First-principles data

- Ru7Rh2Ni in P3m1, biaxially strained by -4.5% in the (0001) plane: r2SCAN density of states within about 0.2 eV of the Fermi level 0.946 states/eV per atom, energy relative to the unstrained cell 126.8 meV/atom, mean in-plane stress, positive in tension -37.63 GPa
- RuNiCuAl in P4mm: PBEsol density of states within about 0.2 eV of the Fermi level 0.981 states/eV per atom, mean Fermi velocity 2.905 10⁵ m/s
- MoTi4N5 in I4/mmm, on the lattice of HfTi4N5: PBEsol density of states within about 0.2 eV of the Fermi level 0.459 states/eV per atom, shear modulus (Hill average) 151.3 GPa, Young's modulus (Hill average) 380.5 GPa, elastic constant C11 477.5 GPa, elastic constant C12 199.8 GPa, elastic constant C13 112.7 GPa
- V6CrFe in Cmmm, at 5 GPa: vdW-DF2 density of states within about 0.2 eV of the Fermi level 1.069 states/eV per atom
- CdSnBi2 in Pmmn, lattice fixed to that of HgSnBi2: HSE06 density of states within about 0.2 eV of the Fermi level 0.403 states/eV per atom
- Mn5CoNi in R3m, biaxially strained by +2% in the (0001) plane: SG4 density of states within about 0.2 eV of the Fermi level 1.520 states/eV per atom
- Sr2VO4 in I4/mmm, lattice fixed to that of Sr2SiO4: r2SCAN density of states within about 0.2 eV of the Fermi level 0.255 states/eV per atom, spin polarisation near the Fermi level 88.48 %, largest spin moment on one atom 0.950 μB
- TiRh4Al5 in P4/mmm, (001) biaxial strain, ε_∥ = -2.25%, ε_⊥ = 0: MS-B86bl density of states within about 0.2 eV of the Fermi level 0.309 states/eV per atom, energy relative to the unstrained cell 20.25 meV/atom, mean in-plane stress, positive in tension -10.44 GPa
- Zr2Ge in P4/nmm: WC density of states within about 0.2 eV of the Fermi level 0.662 states/eV per atom
- GeSe2 in P63/mmc: MS2 density of states within about 0.2 eV of the Fermi level 0.450 states/eV per atom
- V5ReFe4 in P4/mmm: rVV10 density of states within about 0.2 eV of the Fermi level 1.162 states/eV per atom, spin polarisation near the Fermi level 58.34 %, shear modulus (Hill average) 80.91 GPa, Young's modulus (Hill average) 215.8 GPa, elastic constant C11 328.6 GPa, elastic constant C12 172.5 GPa
- Ge2Ga2Te5 in P-3m1: vdW-DF-C09 density of states within about 0.2 eV of the Fermi level 0.354 states/eV per atom
- Hg2ZnTe3 in P-3m1: LDA (remark: doubtful) density of states within about 0.2 eV of the Fermi level 0.482 states/eV per atom
- CoNi3Al4 in P4/mmm: PBEsol density of states within about 0.2 eV of the Fermi level 0.503 states/eV per atom, spin polarisation near the Fermi level -9.33 %, largest spin moment on one atom 0.486 μB
- BaAlTe2F in P4/mmm, lattice fixed to that of BaScTe2F: r2SCAN+rVV10 density of states within about 0.2 eV of the Fermi level 0.262 states/eV per atom
- Pd6SbTe2 in I4mm, +1% biaxial strain in the (001) plane: HISS density of states within about 0.2 eV of the Fermi level 0.308 states/eV per atom, energy relative to the unstrained cell 1.114 meV/atom, mean in-plane stress, positive in tension 0.837 GPa